Calculated properties

Crystal; Symmetry; Theory; Remark; Enthalpy of formation [eV/atom]; experiment
K4PtPd; R-3m; r2SCAN; -; 0.0; -
InB₂N₂P; P3m1, #156; r2SCAN; -; 0.0; -
CrWMoC2; R3m; PBE; -; 0.0; -
Ba2MnZn2F10; C2/m; PBE+U; -; -3.3; -
Sn2GeSi; Pm; LDA; -; 0.1; -
Cd₅PbS₆; Cm, #8; r2SCAN; -; -0.7; -
MoTeC2Se2; P2/m; SevenNet-0 (machine-learned potential); doubtful: it relaxed to a cell whose proportions differ from the given one's by over 8%; 0.7; -
InGaN₂; Pmmn, #59; PET-OMat-S (machine-learned potential); -; 0.0; -
iron monosilicide; Fm3̄m, #225; LDA; "not the ground state; doubtful"; 0.1; FeSi (P213): formation enthalpy -78.659 kJ/mol (298 K)
NdCo₂PbSn; P4/nmm, #129; PBE; -; -0.1; -
MnCoPt₃Fe₃; P4̄m2, #115; r2SCAN; doubtful: it includes the strain energy of another functional's geometry; -0.3; -
HgSiO₃; C2/m, #12; MACE-MPA-0+D3(BJ) (machine-learned potential); -; -1.8; -
Bi₂ScTiO₆; I4/m, #87; PW91; doubtful: it includes the strain energy of another functional's geometry; -2.2; -
Al₃N₂Sb; P3m1, #156; LDA; -; -1.1; -
InAlS₃; P6₃/mmc, #194; PBEsol; doubtful: it includes the strain energy of another functional's geometry; -0.8; -
ZnTiNiO₄; Imma, #74; PBE; -; -1.9; -
Ba₂ZrSnO₆; P4/mmm, #123; PBEsol; -; -2.9; -
WRuP₂Cl₂; P6̄m2, #187; PET-OMat-S (machine-learned potential); doubtful: it includes the strain energy of another functional's geometry; -0.1; -
GePbC; P3m1, #156; PBEsol; -; 0.9; -
CaAl₂Si₂; P3̄m1, #164; WC; -; -0.3; -
CaHg₂As₂; I4/mmm, #139; PBE+D3(BJ); -; -0.3; -
YHfNO₂; Pmma, #51; MACE-MPA-0 (machine-learned potential); -; -2.6; -
Cd2SeTe; R3m; r²SCAN+rVV10+SOC; -; -0.6; -
KNa7B4O10; P1; PBE; -; -2.1; -